GGA-PBEsol gives ordered Al₀.₅Ga₀.₅N (No. 156) a mass per unit volume of 4.739 g/cm³, an average nearest-neighbor distance ⟨dNN⟩ of 1.909 Å, a unit-cell parameter a of 3.147 Å, a cell parameter along the c axis of 5.096 Å and a mean distance between the aluminum site and the 4 closest atoms of 1.904 Å.
GGA-PBE predicts that Y₂CoO₄ (No. 139) has a mass per unit volume of 5.992 g/cm³, an average nearest-neighbor distance ⟨dNN⟩ of 2.039 Å, a unit-cell parameter a of 3.722 Å, a cell parameter along the c axis of 12.03 Å and a mean distance between the yttrium site and the 9 closest atoms of 2.540 Å.
GGA-PBEsol predicts that TaW₃ (No. 223) ((110) plane strained biaxially by -1%) has a mass per unit volume of 18.67 g/cm³, an average nearest-neighbor distance ⟨dNN⟩ of 2.606 Å, a distance from tungsten to the closest atom in its first coordination shell of 2.517 Å, a longest W bond length in the first coordination shell of 3.133 Å and a lattice strain Δd/d0 of the (110) planes of 1.055 %.
GGA-PBEsol gives ordered Ge₀.₂₅Si₀.₇₅ (No. 115) a mass per unit volume of 3.155 g/cm³, an average nearest-neighbor distance ⟨dNN⟩ of 2.368 Å, a unit-cell parameter a of 3.880 Å, a cell parameter along the c axis of 5.484 Å and a mean distance between the germanium site and the 4 closest atoms of 2.392 Å.